* amorphous form of InGaZnO4, O atom (bonded to 2 Ga and 1 Zn at 1.82 to 2.20 Å), non-defective cell, melt-quench realization 6: r2SCAN with semicore states (remark: such values missed their lab check; a learned potential made the glass) quadrupole coupling C_Q of ¹⁷O 5.65 MHz